DFT results

Calculations on F occupying the oxygen site in a-InGaZnO4 cooled from the melt at 3 K/ps (mean over sites) with HISS (remark: a learned potential made the glass; not checked against measurements; some sites trap no further electrons; some of its traps are shallow in r2SCAN, and may ionise in a larger cell) yield a transition level ε(-1/+1) measured down from the CBM of -0.44 eV. Calculations on a N substitutional on O paired with a Si substitutional on In in bixbyite indium(III) oxide (charge +3, spin 1/2, on the In site with 6 O at a mean 2.19 Å, about C1 symmetry, nucleus: In with 5 O at 2.12 to 2.15 Å, 3.0 Å from the atom with the most spin) with hybrid DFT (HSE06) (remark: the isotropic part lacks core polarization) yield a principal ¹¹⁵In hyperfine coupling constant of smallest magnitude of -13.0 MHz, a principal ¹¹⁵In hyperfine coupling constant of intermediate magnitude of -15.3 MHz and a ¹¹⁵In hyperfine A-tensor eigenvalue with the largest absolute value of -15.7 MHz. With B3LYP-D4/C-PCM with no outer waters, we obtain for aqueous [Cu(C5H7O2)(H2O)] (distorted T-shaped, singlet, ligand bound by 2 carbonyl O; ligand, in any protonation state: acetylacetonate) an O–H bond length of the H with the most positive partial charge of 0.971 Å, a zero-point vibrational energy (ZPVE) of 354.1 kJ mol⁻¹ and a number of atoms directly bonded to the copper atom of 3. With r2SCAN+rVV10, we obtain for an O atom (in C4H11O2Si; bonded to H and Si; accepting an H bond from O, donating an H bond to O) of the adsorbed product of the step O-Si(nPr)(OMe)2* + H2O → O-Si(nPr)(OH)(OMe)* + MeOH (earlier: Si(nPr)(OMe)3 binds at O-H and loses OMe as MeOH) on am-SiO2 with a surface OH concentration of 4.1 per nm² (coverage 0.69 per nm²) (remark: one small patch, and a learned potential made the glass; the surface is metastable, as it has a lower form; the product may have lower forms) an O–H bond length of 0.98 Å, an O–Si bond length of 1.65 Å, a H···acceptor distance of the hydrogen bond accepted from O of 1.71 Å, a H···O hydrogen-bond length (as donor) of 1.83 Å and a height along the surface normal, measured from the adsorbate-free slab's topmost heavy atom of 0.4 Å. With r2SCAN+rVV10, we obtain for a double sulfur vacancy on neighbouring sites of one atomic plane in unsupported monolayer GaS (remark: not checked against measurements) a ΔH_f for q = 0 with α-S as the reservoir of 6.00 eV, a ΔE_f, neutral charge state, Ga-rich conditions of 3.07 eV and a ΔE_f, neutral charge state, S-rich conditions of 6.00 eV. Calculations on the gas-phase reaction GeMe(OH)3 → Ge(OH)3 + Me with ωB97M(2)//PBE0-D3(BJ) yield a bond dissociation enthalpy (BDE) at 298 K of 349.3 kJ mol⁻¹. Calculations on the reaction Mg* + 2 F* + Sn(acac)2(g) → Mg vacancy + MgF(acac)(g) + SnF(acac)(g) at a top Mg atom (originally bonded to 5 F) on MgF2 (110) (1.58 nm² cell) with rev-vdW-DF2//r2SCAN+rVV10 (remark: r2SCAN+rVV10 missed its lab check on which materials etch) yield an overall ΔE per removed atom of 4.41 eV. With binary-encounter-Bethe (BEB) theory on Hartree-Fock orbitals with an ωB97M-V threshold, we obtain for gaseous AlI (name: aluminium monoiodide) (remark: not checked against measurements) a peak electron-impact TICS of 9.44 Å² and an electron energy E_max at peak ionization cross section of 48 eV. With ωB97X-D3(BJ), we obtain for gaseous Se(SiH3)Cl (name: chloro(silyl)selenium) a zero-point energy E_ZP of 0.741 eV, a lowest harmonic vibrational wavenumber of 117 cm^-1 and a max. harmonic vib. freq. of 2285 cm^-1. With rev-vdW-DF2, we obtain for the reaction AlCl* → Al* + Cl* on Al-terminated θ-CuAl2(001) (remark: this method puts whole depositions too far uphill) an energy of reaction with all species adsorbed separately of -0.26 eV. Calculations on Mo(CO)6 adsorbed on a full inhibitor layer of iodoethane (bound by EtI → C2H4* + I* + ½ H2; 2.7 per nm²) on clean tungsten (110) surface (1.48 nm² cell) with r2SCAN+rVV10 (remark: not checked against measurements) yield a molecular adsorption energy, E(surface + molecule) − E(surface) − E(molecule) of -0.46 eV. With r2SCAN ΔSCF on r2SCAN+rVV10 geometries, we obtain for a C atom (in C3H9Si; bonded to 3 H and Si, and to Mo of the surface; one of 2 alike) of reacted SiMe3Cl (split into C3H9Si (on Mo) and Cl (on Mo)) on adsorbate-free Mo(110) (coverage 0.89 per nm²) (remark: its lab check passed, but had no case like this; other products may be lower) a C 1s core-level binding energy relative to E_F (calibrated against one experimental peak) of 283.96 eV. With LAK on r2SCAN geometries, we obtain for an O atom (neighbours Zn at 1.96 Å (which has 4 O), In at 2.08 Å (5 O), In at 2.11 Å (5 O); 2.92 Å from the defect) at an O vacancy (charge +1; the missing O was bonded to 3 In; nearest metals In at 1.5 Å, In at 1.9 Å, In at 3.4 Å, Zn at 3.5 Å and In at 3.5 Å) in amorphous In-Zn oxide (In:Zn = 2:1) (remark: not checked against measurements; a learned potential made the glass; it may ionize in a larger cell; this form is never the stable one in HSE06) a ¹⁷O a_iso of -22.5 MHz, a smallest-magnitude principal value of the ¹⁷O hyperfine tensor of -15.7 MHz, an oxygen-17 principal hyperfine parameter A of intermediate magnitude of -15.9 MHz and a principal ¹⁷O hyperfine coupling constant of largest magnitude of -35.8 MHz. Calculations on 1L-MoSe2 on 1L-WSe2 (R-type, AbA BcB) (sites lettered from the bottom, anions in capitals, strained to a common lattice, doped by two symmetric gates, carriers at 300 K, atoms held fixed, steps are vacuum above minus below, each extrapolated to the plane midway between the outermost atoms) with r2SCAN+rVV10 (remark: this method missed its lab check) yield an electrostatic potential jump at a sheet electron density of 3×10¹³ cm⁻² of -237.2 mV. Calculations on titanium disilicide in #70 (C54 structure, axes b < a < c, in uniaxial strain normal to (001), lateral lattice held) with DFT (r2SCAN) yield a lowest vibrational frequency of a small supercell strained 6% in tension (rigid translations removed, imaginary shown as negative) of 3.64 THz and a lowest vibrational frequency of a small supercell strained 9% in tension (rigid translations removed, imaginary shown as negative) of 2.84 THz. With r2SCAN+rVV10, we obtain for (benzene)(1,3-cyclohexadiene)ruthenium adsorbed on bare TiN(100) (coverage 0.86 per nm², intact) (remark: partly dissociated, with a bond stretched by over 18%) an adsorption-induced deformation energy of the surface of 0.63 eV, a deformation energy of the adsorbate of 3.43 eV, an interaction energy between the distorted adsorbate and distorted surface of -5.15 eV and a nonlocal correlation contribution to the adsorption energy (dispersion) of -1.03 eV.